First-principles data

r2SCAN run on tetragonal Co₅Pt₄ in I4/mmm, #139 (remark: doubtful: two programs disagree under PBEsol) finished: extinction coefficient at 589 nm = 4.519
HSE06+D3(BJ) run on monoclinic As₄Se₂S₃ in C2/c, #15, ε_[100] = -3.6%, uniaxial (remark: doubtful) finished: extinction coefficient at 589 nm = 0.490
rev-vdW-DF2 run on orthorhombic Pb₃CdSe₄ in Amm2, #38, at p = 3 GPa (remark: doubtful) finished: extinction coefficient at 589 nm = 2.429
r2SCAN run on orthorhombic Au₂Cu in Fmmm, #69, I4/mmm site ordering finished: extinction coefficient at 589 nm = 3.024, extinction coefficient at 193 nm = 1.513
PBEsol run on tetragonal Sr₂Ca₂AsBiO in I4mm, #107, (110) biaxial strain, ε = -1.5% (remark: doubtful) finished: extinction coefficient at 589 nm = 0.851
rMGGAC run on rhombohedral barium orthovanadate in R3̄m, #166, ε_[11̄00] = +1%, uniaxial finished: extinction coefficient at 589 nm = 0.000
r2SCAN run on rhombohedral HfTiFe₃Sb₂ in R3m, #160 (remark: doubtful: two programs disagree under PBEsol) finished: extinction coefficient at 589 nm = 2.568
r2SCAN run on tetragonal Ti₄TaCu₅ in P4/mmm, #123 (remark: doubtful: two programs disagree under PBEsol) finished: extinction coefficient at 589 nm = 2.763
rev-vdW-DF2 run on rhombohedral Hf₂MoS₆ in R3̄, #148, at p = 2 GPa (remark: doubtful) finished: extinction coefficient at 589 nm = 2.190
PBEsol run on orthorhombic In₂GaP₂As in Immm, #71, at p = 10 GPa (remark: doubtful) finished: extinction coefficient at 589 nm = 2.576
r2SCAN run on 4H-germanium, [112̄0]–[11̄00] shear strain: +4.5% finished: extinction coefficient at 589 nm = 1.246, refractive index at 193 nm = 1.036, extinction coefficient at 193 nm = 2.727; vs experiment: unstrained Ge (Fd-3m): refractive index 4 (rounded)
PBEsol run on cubic AlSn₂TaO₆ in Fm3̄m, #225 (remark: doubtful) finished: extinction coefficient at 589 nm = 0.280
DSH run on tetragonal carbon dioxide in P4₂/mnm, #136, at p = 8 GPa finished: extinction coefficient at 589 nm = 0.000, extinction coefficient at 193 nm = 0.000
HSEsol run on orthorhombic ordered Si₀.₅Ge₀.₃₇₅Sn₀.₁₂₅ in Cmm2, #35 (remark: doubtful) finished: extinction coefficient at 589 nm = 0.380
evGW@r2SCAN run on hexagonal molybdenum(IV) sulfide in P6̄m2, #187 (remark: doubtful) finished: extinction coefficient at 589 nm = 0.001
PBEsol run on Pb8S3O2SeTe2 in Pmm2 (remark: doubtful) finished: extinction coefficient at 589 nm = 2.114